When the I(Se) defect in B3 magnesium selenide (12.5% I doping) is calculated with DFT (PBEsol) (remark: doubtful: the moment doesn't fit the electron count, so bands are partly filled on this k-mesh), the net spin moment of the cell is 0.500 μB and the largest spin moment on one atom is 0.012 μB.

When the Zn(Ag) defect in AgAl6 in C2/m (1 out of 4) is calculated with DFT-LDA (remark: doubtful: it includes the strain energy of another functional's geometry), the substitution energy is 0.09 eV.

We ran DFT (PBE) on the Pb(Sn)× defect in PbSnSe2 in R-3m (28-atom simulation cell, with respect to the elemental phases) (remark: doubtful: it includes the strain energy of another functional's geometry) and found that its defect formation energy is -0.19 eV.

When the (110) facet of Cs2NaScF6 in Fm-3m (9.1 Å slab) is calculated with DFT-LDA, the surface energy is 0.49 J/m2.

We ran PBE+D3(BJ) on a two-dimensional crystal of TiSSe in P-3m1 (4-layer stack) and found that its mean distance to the nearest neighbour is 2.468 Å, its height between the outermost atoms is 21.23 Å and its mean spacing of the layers is 6.005 Å.

We ran r2SCAN meta-GGA on the (010) facet of NiCuAl in Cm (6.8 Å slab) (remark: doubtful: it includes the strain energy of another functional's geometry) and found that its surface energy is 1.95 J/m2.

When the V(Zr)× defect in beta-zirconium monosilicide in Cmcm (Si-rich environment, 24 atoms per supercell) is calculated with DFT (PBEsol), the defect formation energy is 2.05 eV.

When the (001) facet of B27 titanium monosilicide (5.0 Å slab) is calculated with DFT (PBEsol), the mean distance to the nearest neighbour is 2.455 Å, the distance between the film's outermost nuclei is 4.309 Å and the shortest distance between two atoms is 2.373 Å.